Relaxed structures from a DFT study of Be on Ga's site next to interstitial Li in GaAs (F-43m)

They can include metastable forms and reference structures, such as a clean host or a free molecule. Learned potentials proposed many of the starting structures, and made any amorphous part.

A periodic cell (As128BeGa127Li), relaxed in HSE06:
257
Lattice="-11.3671 11.3671 11.3671 11.3671 -11.3671 11.3671 11.3671 11.3671 -11.3671" pbc="T T T"
Ga 11.37 8.525 -8.525
Ga 8.526 11.366 -8.525
As 7.106 7.107 -7.106
As 12.791 7.105 -7.105
As 9.948 9.947 -7.105
As 7.105 12.788 -7.104
Ga 11.373 5.684 -5.684
Ga 8.527 8.528 -5.682
Ga 5.682 11.367 -5.684
Ga 8.521 14.209 -5.677
As 7.143 4.292 -4.292
As 12.787 4.261 -4.261
As 4.261 7.101 -4.256
As 9.953 7.11 -4.264
As 7.104 9.947 -4.262
As 4.262 12.788 -4.263
Ga 5.793 2.871 -2.87
Ga 11.364 2.841 -2.841
Ga 17.05 2.845 -2.845
Ga 2.845 5.669 -2.838
Ga 8.545 5.696 -2.829
Ga 14.209 5.685 -2.844
Ga 5.685 8.526 -2.84
Ga 11.373 8.529 -2.842
Ga 8.528 11.368 -2.843
Ga 5.681 14.21 -2.84
Ga 2.842 17.053 -2.841
As 1.448 1.415 -1.415
As 12.785 1.42 -1.42
As 18.471 1.422 -1.422
As 4.268 4.235 -1.415
As 9.932 4.244 -1.414
As 15.629 4.263 -1.421
As 1.427 7.101 -1.422
As 7.101 7.102 -1.419
As 12.783 7.099 -1.42
As 4.261 9.946 -1.422
As 9.946 9.945 -1.421
As 1.42 12.788 -1.421
As 7.106 12.788 -1.421
As 4.263 15.632 -1.42
As 1.439 18.485 -1.414
Li 4.346 1.336 -1.337
As 7.025 1.334 -1.334
Ga 0.012 -0.006 0.006
Ga 11.358 0 0
Ga 17.049 0.001 -0.001
Ga 8.49 2.812 -0.01
Ga 14.207 2.84 -0.002
Ga 19.891 2.84 0.002
Ga 5.689 5.672 0.007
Ga 11.359 5.673 -0.001
Ga 2.843 8.526 0.002
Ga 8.525 8.524 0.001
Ga 14.207 8.522 -0.001
Ga -0.001 11.367 -0.001
Ga 5.682 11.368 -0.001
Ga 2.843 14.21 -0.002
Ga 0.01 17.058 -0.001
Be 5.735 -0.052 0.052
Ga 2.813 2.871 0.11
As 7.031 -1.347 1.348
As 4.349 1.334 1.342
As 1.426 -1.424 1.424
As 12.784 -1.42 1.42
As 18.471 -1.42 1.42
As -1.419 1.419 1.418
As 9.935 1.417 1.419
As 15.629 1.421 1.423
As 7.107 4.257 1.424
As 12.785 4.258 1.42
As -1.424 7.107 1.424
As 4.264 7.102 1.418
As 9.945 7.102 1.421
As 1.421 9.947 1.422
As 7.103 9.946 1.42
As -1.421 12.788 1.422
As 4.262 12.788 1.423
As 1.425 15.632 1.42
As -1.419 18.472 1.421
As 1.391 4.292 1.461
Ga 5.704 -2.808 2.808
Ga 11.359 -2.841 2.841
Ga 17.049 -2.841 2.841
Ga 2.872 0.01 2.807
Ga 8.491 -0.021 2.808
Ga 14.205 -0.002 2.842
Ga 5.673 2.812 2.808
Ga 11.359 2.835 2.836
Ga 17.049 2.843 2.845
Ga -2.845 5.683 2.844
Ga 8.525 5.68 2.843
Ga 14.208 5.677 2.838
Ga 0 8.528 2.844
Ga 5.684 8.524 2.842
Ga 11.367 8.524 2.84
Ga -2.843 11.366 2.843
Ga 2.84 11.368 2.845
Ga 8.524 11.368 2.841
Ga 0.006 14.209 2.838
Ga 5.685 14.212 2.842
Ga -2.841 17.05 2.84
Ga 2.848 17.058 2.835
Ga -0.012 2.829 2.862
Ga 2.853 5.695 2.862
As 7.099 -4.249 4.249
As 9.932 -1.416 4.249
As 1.439 1.414 4.249
As 4.269 4.244 4.249
As 12.785 -4.261 4.262
As 4.266 -1.419 4.252
As 15.628 -1.423 4.264
As 7.102 1.417 4.252
As 12.784 1.421 4.261
As -1.427 4.264 4.27
As 9.945 4.259 4.262
As 15.63 4.267 4.268
As -4.264 7.105 4.265
As 1.419 7.11 4.27
As 7.104 7.102 4.262
As 12.786 7.097 4.258
As -1.422 9.947 4.265
As 4.262 9.945 4.263
As 9.943 9.944 4.261
As -4.266 12.786 4.266
As 1.416 12.787 4.268
As 7.106 12.789 4.264
As -1.414 15.631 4.258
As 4.262 15.633 4.261
Ga 5.685 -5.673 5.673
Ga 11.364 -5.681 5.681
Ga 17.041 -5.675 5.675
Ga 2.848 -2.835 5.676
Ga 8.523 -2.841 5.676
Ga 14.205 -2.844 5.685
Ga 0.01 0.001 5.676
Ga 5.683 0 5.675
Ga 11.356 -0.002 5.673
Ga 2.842 2.841 5.681
Ga 8.518 2.835 5.676
Ga 14.206 2.841 5.683
Ga -5.685 5.691 5.694
Ga -0.001 5.684 5.69
Ga 5.682 5.673 5.676
Ga 11.366 5.677 5.683
Ga -2.842 8.525 5.687
Ga 2.841 8.529 5.69
Ga 8.522 8.524 5.685
Ga 14.221 8.505 5.672
Ga -5.678 11.361 5.696
Ga -0.008 11.368 5.694
Ga 5.683 11.368 5.683
Ga -2.822 14.197 5.672
Ga 2.842 14.211 5.682
As 7.102 -7.099 7.1
As 12.787 -7.104 7.104
As 4.262 -4.261 7.101
As 9.944 -4.261 7.102
As 1.425 -1.419 7.102
As 7.103 -1.42 7.101
As 12.782 -1.42 7.1
As -1.416 1.42 7.1
As 4.263 1.42 7.102
As 9.944 1.421 7.102
As -4.265 4.265 7.109
As 1.422 4.261 7.104
As 7.102 4.258 7.103
As 12.789 4.263 7.106
As -7.098 7.118 7.123
As -1.422 7.105 7.109
As 4.263 7.099 7.101
As 9.941 7.097 7.103
As -4.26 9.943 7.111
As 1.418 9.948 7.11
As 7.103 9.946 7.105
As 12.758 9.907 7.075
As -7.099 12.782 7.133
As -1.435 12.781 7.123
As 4.262 12.788 7.104
Ga 11.381 -8.529 8.529
Ga 8.527 -5.685 8.522
Ga 5.685 -2.841 8.522
Ga 11.368 -2.844 8.522
Ga 2.843 0.002 8.525
Ga 8.524 -0.002 8.522
Ga 14.205 0 8.522
Ga -0.002 2.844 8.526
Ga 5.681 2.84 8.525
Ga 11.365 2.841 8.524
Ga -2.849 5.691 8.532
Ga 2.839 5.685 8.526
Ga 8.521 5.677 8.526
Ga -0.008 8.532 8.532
Ga 5.682 8.522 8.524
Ga 11.355 8.505 8.538
Ga 2.84 11.369 8.527
Ga 8.524 11.365 8.527
Ga -5.694 8.56 8.556
Ga -2.877 11.377 8.556
As 9.949 -7.111 9.945
As 7.106 -4.264 9.945
As 4.262 -1.423 9.946
As 9.947 -1.423 9.945
As 1.42 1.421 9.946
As 7.106 1.421 9.946
As -1.424 4.266 9.946
As 4.262 4.263 9.946
As 9.951 4.267 9.947
As 1.417 7.107 9.947
As 7.105 7.104 9.947
As 4.262 9.944 9.946
As 9.949 9.949 9.948
As -4.265 7.115 9.95
As -1.433 9.948 9.95
As -7.018 10.025 10.033
Ga 5.683 -5.683 11.366
Ga 11.358 -5.675 11.358
Ga 8.524 -2.841 11.366
Ga -0.001 0.001 11.368
Ga 5.682 0.001 11.366
Ga -2.843 2.845 11.369
Ga 2.838 2.845 11.368
Ga 8.528 2.843 11.366
Ga -5.685 5.692 11.367
Ga -0.011 5.694 11.369
Ga 5.682 5.684 11.368
Ga 2.838 8.526 11.369
Ga 8.526 8.525 11.368
Ga -8.496 8.56 11.357
Ga -2.876 8.559 11.388
As 7.103 -7.105 12.789
As 4.262 -4.263 12.789
As 1.421 -1.422 12.788
As 7.103 -1.42 12.788
As -1.42 1.422 12.79
As 4.261 1.422 12.788
As -4.264 4.266 12.787
As 1.415 4.268 12.787
As 7.104 4.262 12.788
As -7.101 7.116 12.786
As -1.436 7.118 12.784
As 4.261 7.103 12.79
Ga 5.684 -2.842 14.21
Ga 2.843 -0.002 14.208
Ga 0.001 2.845 14.211
Ga 5.685 2.84 14.208
Ga -2.844 5.691 14.208
Ga 2.838 5.682 14.211
As 4.264 -1.418 15.633
As 1.427 1.422 15.633
As -1.423 4.265 15.629
As 4.261 4.256 15.633
Ga -0.01 0.009 17.042
Ga -2.84 2.845 17.052
Ga 2.845 2.838 17.065
As -1.418 1.422 18.478
Ga 2.813 -0.109 19.864

A periodic cell (As128BeGa127Li), relaxed in DD-r2SCAN (8.6% exact exchange):
257
Lattice="-11.3151 11.3151 11.3151 11.3151 -11.3151 11.3151 11.3151 11.3151 -11.3151" pbc="T T T"
Ga 11.318 8.486 -8.485
Ga 8.487 11.314 -8.486
As 7.074 7.074 -7.074
As 12.733 7.073 -7.072
As 9.903 9.901 -7.072
As 7.072 12.729 -7.071
Ga 11.321 5.658 -5.658
Ga 8.488 8.489 -5.656
Ga 5.656 11.315 -5.657
Ga 8.482 14.144 -5.651
As 7.111 4.273 -4.273
As 12.729 4.242 -4.242
As 4.242 7.069 -4.237
As 9.908 7.077 -4.244
As 7.072 9.901 -4.242
As 4.242 12.729 -4.243
Ga 5.765 2.859 -2.859
Ga 11.313 2.828 -2.828
Ga 16.972 2.832 -2.831
Ga 2.831 5.645 -2.826
Ga 8.506 5.67 -2.817
Ga 14.144 5.659 -2.83
Ga 5.659 8.487 -2.827
Ga 11.321 8.49 -2.828
Ga 8.489 11.316 -2.829
Ga 5.655 14.144 -2.827
Ga 2.829 16.975 -2.828
As 1.438 1.409 -1.409
As 12.727 1.413 -1.413
As 18.386 1.415 -1.415
As 4.248 4.219 -1.409
As 9.889 4.226 -1.408
As 15.558 4.243 -1.415
As 1.42 7.069 -1.415
As 7.069 7.069 -1.412
As 12.725 7.067 -1.413
As 4.241 9.901 -1.415
As 9.901 9.9 -1.414
As 1.414 12.729 -1.415
As 7.073 12.73 -1.414
As 4.244 15.56 -1.413
As 1.431 18.399 -1.408
Li 4.324 1.333 -1.333
As 6.999 1.333 -1.332
Ga 0.01 -0.007 0.007
Ga 11.306 0 0
Ga 16.971 0.001 0
Ga 8.454 2.801 -0.01
Ga 14.143 2.827 -0.001
Ga 19.8 2.827 0.002
Ga 5.664 5.647 0.007
Ga 11.308 5.648 0
Ga 2.83 8.487 0.002
Ga 8.486 8.485 0.002
Ga 14.142 8.483 -0.001
Ga -0.001 11.315 -0.001
Ga 5.656 11.316 0
Ga 2.83 14.144 -0.001
Ga 0.009 16.979 0
Be 5.713 -0.056 0.056
Ga 2.798 2.859 0.108
As 7.005 -1.348 1.348
As 4.324 1.333 1.342
As 1.42 -1.418 1.418
As 12.725 -1.414 1.414
As 18.386 -1.414 1.414
As -1.412 1.413 1.412
As 9.89 1.411 1.413
As 15.557 1.414 1.416
As 7.075 4.237 1.418
As 12.727 4.238 1.413
As -1.418 7.074 1.417
As 4.244 7.069 1.412
As 9.9 7.069 1.414
As 1.414 9.901 1.415
As 7.071 9.901 1.414
As -1.414 12.729 1.415
As 4.243 12.73 1.416
As 1.419 15.56 1.413
As -1.412 18.387 1.414
As 1.384 4.273 1.454
Ga 5.678 -2.798 2.798
Ga 11.308 -2.828 2.828
Ga 16.971 -2.828 2.828
Ga 2.856 0.01 2.797
Ga 8.455 -0.021 2.798
Ga 14.14 -0.002 2.829
Ga -0.013 2.817 2.849
Ga 5.647 2.801 2.797
Ga 11.307 2.822 2.823
Ga 16.971 2.83 2.832
Ga -2.832 5.657 2.831
Ga 2.84 5.67 2.849
Ga 8.486 5.654 2.83
Ga 14.143 5.651 2.825
Ga 0 8.489 2.831
Ga 5.658 8.485 2.829
Ga 11.315 8.484 2.827
Ga -2.829 11.314 2.83
Ga 2.827 11.316 2.832
Ga 8.484 11.316 2.828
Ga 0.006 14.144 2.825
Ga 5.659 14.147 2.829
Ga -2.828 16.972 2.827
Ga 2.835 16.98 2.823
As 7.067 -4.231 4.231
As 12.727 -4.242 4.242
As 4.247 -1.413 4.233
As 9.888 -1.41 4.231
As 15.557 -1.416 4.245
As 1.431 1.408 4.232
As 7.07 1.41 4.233
As 12.726 1.414 4.241
As 4.249 4.226 4.232
As 9.899 4.239 4.243
As 15.558 4.247 4.248
As -4.244 7.072 4.246
As 7.071 7.069 4.243
As 12.727 7.064 4.238
As -1.415 9.901 4.246
As 4.243 9.9 4.244
As 9.898 9.898 4.241
As -4.246 12.728 4.246
As 1.41 12.729 4.248
As 7.073 12.731 4.245
As -1.407 15.56 4.238
As 4.243 15.561 4.241
As -1.42 4.245 4.251
As 1.412 7.077 4.251
Ga 5.659 -5.648 5.648
Ga 16.963 -5.648 5.648
Ga 5.657 0 5.65
Ga 11.305 -0.002 5.648
Ga 14.155 8.466 5.646
Ga -2.809 14.132 5.646
Ga 11.312 -5.655 5.655
Ga 2.835 -2.823 5.65
Ga 8.485 -2.828 5.651
Ga 14.14 -2.831 5.659
Ga 0.009 0.001 5.651
Ga 2.829 2.828 5.656
Ga 8.48 2.822 5.651
Ga 14.141 2.828 5.657
Ga 5.656 5.648 5.651
Ga -5.659 5.664 5.667
Ga -0.001 5.658 5.664
Ga 11.314 5.651 5.657
Ga -2.829 8.486 5.661
Ga 2.828 8.49 5.664
Ga 8.483 8.484 5.659
Ga -5.651 11.308 5.668
Ga -0.007 11.316 5.667
Ga 5.657 11.316 5.658
Ga 2.829 14.146 5.656
As 12.699 9.861 7.042
As 7.07 -7.068 7.068
As 12.728 -7.071 7.071
As 4.243 -4.241 7.069
As 9.899 -4.242 7.07
As 1.419 -1.413 7.07
As 7.071 -1.414 7.069
As 12.725 -1.413 7.068
As -1.41 1.414 7.069
As 4.244 1.413 7.07
As 9.898 1.414 7.069
As -4.245 4.245 7.077
As 1.415 4.242 7.072
As 7.07 4.238 7.07
As 12.73 4.243 7.074
As -7.066 7.083 7.089
As -1.416 7.073 7.076
As 4.243 7.067 7.069
As 9.895 7.064 7.071
As -4.24 9.897 7.078
As 1.412 9.902 7.077
As 7.071 9.9 7.073
As -7.067 12.724 7.097
As -1.427 12.723 7.089
As 4.243 12.73 7.072
Ga 11.327 -8.489 8.489
Ga 8.487 -5.659 8.484
Ga 5.659 -2.828 8.483
Ga 11.316 -2.831 8.484
Ga 2.83 0.002 8.486
Ga 8.485 -0.002 8.483
Ga 14.14 0 8.484
Ga -0.002 2.831 8.488
Ga 5.655 2.827 8.486
Ga 11.313 2.828 8.485
Ga -2.835 5.665 8.493
Ga 2.826 5.659 8.488
Ga 8.482 5.651 8.487
Ga -5.668 8.518 8.515
Ga -0.008 8.492 8.493
Ga 5.656 8.483 8.486
Ga 11.303 8.466 8.498
Ga -2.861 11.325 8.515
Ga 2.828 11.317 8.488
Ga 8.485 11.313 8.488
As 9.903 -7.078 9.9
As 7.073 -4.245 9.9
As 4.243 -1.416 9.9
As 9.902 -1.416 9.9
As 1.414 1.415 9.901
As 7.073 1.414 9.9
As -1.417 4.246 9.901
As 4.242 4.243 9.901
As 9.905 4.247 9.902
As -4.245 7.082 9.905
As 1.411 7.074 9.901
As 7.072 7.071 9.901
As -1.425 9.902 9.905
As 4.242 9.899 9.901
As 9.903 9.903 9.903
As -6.991 9.973 9.983
Ga 5.657 -5.657 11.314
Ga 11.305 -5.648 11.307
Ga 8.484 -2.828 11.314
Ga -0.001 0.001 11.316
Ga 5.656 0.001 11.314
Ga -2.83 2.832 11.317
Ga 2.825 2.832 11.316
Ga 8.489 2.83 11.314
Ga -5.658 5.666 11.315
Ga -0.01 5.667 11.317
Ga 5.656 5.658 11.316
Ga -8.459 8.518 11.305
Ga -2.86 8.517 11.336
Ga 2.825 8.487 11.317
Ga 8.487 8.486 11.317
As 7.071 -7.073 12.73
As 4.243 -4.244 12.73
As 1.414 -1.415 12.729
As 7.071 -1.414 12.729
As -1.414 1.415 12.731
As 4.241 1.415 12.729
As -4.244 4.247 12.729
As 1.409 4.247 12.728
As 7.072 4.243 12.729
As -7.069 7.083 12.728
As -1.427 7.084 12.726
As 4.241 7.07 12.731
Ga 5.658 -2.829 14.145
Ga 2.83 -0.002 14.143
Ga 0.001 2.832 14.146
Ga 5.659 2.827 14.143
Ga -2.83 5.664 14.143
Ga 2.825 5.656 14.146
As 4.244 -1.412 15.561
As 1.42 1.415 15.561
As -1.416 4.245 15.557
As 4.242 4.237 15.561
Ga -0.01 0.009 16.963
Ga -2.828 2.832 16.974
Ga 2.831 2.826 16.985
As -1.412 1.415 18.393
Ga 2.798 -0.108 19.771

A periodic cell (As128BeGa127Li), relaxed in r2SCAN:
257
Lattice="-11.3357 11.3357 11.3357 11.3357 -11.3357 11.3357 11.3357 11.3357 -11.3357" pbc="T T T"
Ga 11.338 8.501 -8.501
Ga 8.502 11.334 -8.501
As 7.087 7.087 -7.087
As 12.756 7.086 -7.085
As 9.921 9.919 -7.085
As 7.085 12.752 -7.084
Ga 11.341 5.669 -5.668
Ga 8.503 8.504 -5.667
Ga 5.666 11.335 -5.668
Ga 8.497 14.169 -5.661
As 7.124 4.281 -4.281
As 9.926 7.09 -4.252
As 7.085 9.919 -4.25
As 4.25 12.752 -4.251
As 12.752 4.25 -4.249
As 4.249 7.082 -4.245
Ga 5.776 2.864 -2.864
Ga 11.333 2.833 -2.833
Ga 17.003 2.837 -2.837
Ga 2.836 5.655 -2.831
Ga 8.522 5.68 -2.822
Ga 14.17 5.669 -2.836
Ga 5.669 8.503 -2.832
Ga 11.341 8.506 -2.834
Ga 8.505 11.337 -2.835
Ga 5.666 14.17 -2.832
Ga 2.834 17.005 -2.833
As 1.44 1.411 -1.411
As 12.75 1.416 -1.416
As 18.42 1.418 -1.418
As 4.256 4.227 -1.411
As 9.906 4.234 -1.41
As 15.586 4.251 -1.417
As 1.422 7.082 -1.418
As 7.082 7.082 -1.415
As 12.749 7.08 -1.416
As 4.249 9.919 -1.418
As 9.919 9.918 -1.416
As 1.416 12.752 -1.417
As 7.086 12.753 -1.417
As 4.252 15.588 -1.416
As 1.434 18.432 -1.41
Li 4.329 1.338 -1.338
As 7.01 1.333 -1.333
Ga 0.01 -0.007 0.007
Ga 11.327 0 0
Ga 17.002 0.001 0
Ga 8.469 2.805 -0.01
Ga 14.168 2.832 -0.001
Ga 19.836 2.832 0.002
Ga 5.674 5.657 0.007
Ga 11.329 5.658 0
Ga 2.835 8.503 0.002
Ga 8.501 8.501 0.002
Ga 14.168 8.498 -0.001
Ga -0.001 11.335 -0.001
Ga 5.667 11.337 0
Ga 2.835 14.17 -0.001
Ga 0.009 17.01 0
Be 5.723 -0.056 0.056
Ga 2.803 2.864 0.109
As 7.016 -1.349 1.349
As 4.334 1.333 1.343
As 1.423 -1.42 1.42
As 12.748 -1.416 1.417
As 18.42 -1.416 1.416
As -1.415 1.415 1.415
As 9.907 1.413 1.415
As 15.585 1.417 1.419
As 7.088 4.244 1.421
As 12.75 4.246 1.416
As -1.42 7.087 1.42
As 4.252 7.082 1.415
As 9.918 7.082 1.417
As 1.417 9.919 1.418
As 7.084 9.919 1.416
As -1.417 12.752 1.418
As 4.25 12.753 1.419
As 1.421 15.588 1.416
As -1.415 18.421 1.417
As 1.387 4.281 1.457
Ga 5.689 -2.802 2.803
Ga 11.328 -2.833 2.833
Ga 17.002 -2.833 2.833
Ga 2.862 0.01 2.802
Ga 8.47 -0.021 2.803
Ga 14.166 -0.002 2.834
Ga 5.657 2.805 2.802
Ga 11.328 2.827 2.828
Ga 17.002 2.835 2.837
Ga -2.837 5.667 2.836
Ga 8.502 5.665 2.835
Ga 14.169 5.661 2.83
Ga 0 8.504 2.836
Ga 5.669 8.501 2.834
Ga 11.336 8.5 2.832
Ga -2.834 11.334 2.835
Ga 2.832 11.337 2.837
Ga 8.5 11.337 2.833
Ga 0.006 14.169 2.83
Ga 5.669 14.173 2.834
Ga -2.833 17.003 2.832
Ga 2.84 17.011 2.828
Ga -0.013 2.822 2.855
Ga 2.845 5.68 2.855
As 7.08 -4.238 4.238
As 12.75 -4.25 4.25
As 4.254 -1.415 4.24
As 9.905 -1.413 4.238
As 1.434 1.411 4.239
As 7.082 1.413 4.24
As 12.749 1.417 4.249
As 4.257 4.234 4.239
As 12.751 7.077 4.246
As 9.916 9.916 4.249
As -1.41 15.588 4.246
As 4.251 15.59 4.249
As 15.585 -1.419 4.253
As 9.917 4.247 4.25
As -1.423 4.252 4.259
As 15.587 4.254 4.256
As -4.252 7.085 4.254
As 1.415 7.09 4.259
As 7.084 7.082 4.251
As -1.418 9.919 4.254
As 4.251 9.918 4.252
As -4.254 12.751 4.254
As 1.413 12.752 4.256
As 7.086 12.754 4.252
Ga 5.669 -5.658 5.658
Ga 11.332 -5.665 5.665
Ga 16.994 -5.659 5.659
Ga 2.84 -2.828 5.661
Ga 8.5 -2.833 5.661
Ga 14.166 -2.836 5.669
Ga 0.009 0.001 5.661
Ga 5.667 0 5.66
Ga 11.326 -0.002 5.659
Ga 2.834 2.833 5.666
Ga 8.495 2.827 5.661
Ga 14.167 2.833 5.667
Ga -5.669 5.674 5.678
Ga -0.001 5.669 5.674
Ga 5.667 5.658 5.661
Ga 11.334 5.662 5.667
Ga -2.834 8.501 5.671
Ga 2.834 8.506 5.674
Ga 8.499 8.5 5.669
Ga 14.181 8.481 5.656
Ga -5.661 11.329 5.679
Ga -0.007 11.336 5.678
Ga 5.668 11.337 5.668
Ga -2.814 14.158 5.656
Ga 2.835 14.172 5.667
As 7.083 -7.08 7.08
As 12.751 -7.084 7.084
As 4.251 -4.249 7.082
As 9.917 -4.25 7.083
As 1.421 -1.416 7.083
As 7.084 -1.416 7.081
As 12.748 -1.416 7.081
As -1.412 1.416 7.081
As 4.252 1.416 7.083
As 9.916 1.417 7.082
As 1.418 4.249 7.085
As 7.083 4.246 7.083
As -4.253 4.253 7.09
As 12.753 4.251 7.086
As -7.079 7.097 7.102
As -1.418 7.085 7.089
As 4.251 7.08 7.082
As 9.913 7.077 7.084
As -4.248 9.915 7.091
As 1.415 9.92 7.09
As 7.084 9.918 7.086
As 12.722 9.879 7.055
As -7.08 12.747 7.109
As -1.429 12.746 7.102
As 4.25 12.753 7.085
Ga 11.347 -8.504 8.505
Ga 8.503 -5.669 8.499
Ga 5.669 -2.834 8.499
Ga 11.336 -2.836 8.499
Ga 2.835 0.002 8.501
Ga 8.501 -0.002 8.499
Ga 14.166 -0.001 8.499
Ga -0.002 2.836 8.503
Ga 5.666 2.832 8.501
Ga 11.334 2.833 8.5
Ga -2.841 5.675 8.508
Ga 2.831 5.669 8.503
Ga 8.497 5.662 8.502
Ga -5.679 8.534 8.531
Ga -0.008 8.508 8.508
Ga 5.666 8.498 8.501
Ga 11.323 8.481 8.514
Ga -2.867 11.346 8.531
Ga 2.833 11.337 8.504
Ga 8.5 11.334 8.503
As 9.921 -7.091 9.918
As 7.086 -4.252 9.918
As 4.25 -1.419 9.918
As 9.92 -1.419 9.918
As 1.416 1.417 9.919
As 7.086 1.417 9.918
As -1.42 4.254 9.919
As 4.25 4.251 9.919
As 9.923 4.254 9.92
As -4.253 7.096 9.923
As 1.413 7.087 9.919
As 7.085 7.084 9.919
As -1.428 9.921 9.923
As 4.25 9.917 9.919
As 9.921 9.921 9.921
As -7.002 9.993 10.002
Ga 5.668 -5.668 11.335
Ga 11.326 -5.659 11.327
Ga 8.5 -2.833 11.335
Ga -0.001 0.001 11.336
Ga 5.667 0.001 11.335
Ga -2.835 2.837 11.338
Ga 2.83 2.837 11.336
Ga 8.505 2.835 11.335
Ga -5.669 5.676 11.335
Ga -0.01 5.677 11.338
Ga 5.666 5.668 11.336
Ga -8.474 8.534 11.325
Ga 2.83 8.502 11.338
Ga 8.502 8.502 11.337
Ga -2.866 8.533 11.357
As -1.43 7.097 12.749
As 7.084 -7.085 12.754
As 4.251 -4.252 12.754
As 1.417 -1.418 12.752
As 7.083 -1.416 12.753
As -1.416 1.418 12.754
As 4.249 1.418 12.753
As -4.252 4.254 12.752
As 1.412 4.255 12.752
As 7.085 4.25 12.752
As -7.081 7.096 12.751
As 4.249 7.083 12.755
Ga 5.669 -2.834 14.171
Ga 2.835 -0.002 14.169
Ga 0.001 2.837 14.172
Ga 5.669 2.832 14.169
Ga -2.836 5.675 14.169
Ga 2.83 5.666 14.172
As 4.252 -1.415 15.589
As 1.422 1.418 15.589
As 4.249 4.245 15.589
As -1.419 4.253 15.586
Ga -0.01 0.009 16.994
Ga -2.833 2.837 17.005
Ga 2.836 2.831 17.016
As -1.415 1.418 18.426
Ga 2.803 -0.108 19.807
